## amorphous SiO2 with a surface OH density of 4.1 nm⁻², band of the Si-O stretch of OH bonded to Si (mixed with the motion of the slab's own bonds; the lower in wavenumber of 2 such; 2 modes per cell) at the reacting site after the step O-H* + O-HfBr3* → (O)2HfBr2* + HBr (earlier: HfBr4 binds at O-H and loses Br as HBr), 1.5 nm² cell
DFT (PBEsol) results
remark: not checked against measurements; one small patch, and a learned potential made the glass; the product may have lower forms; rough, from few k-points
total in-plane IR intensity per cell (both components added): 220 km/mol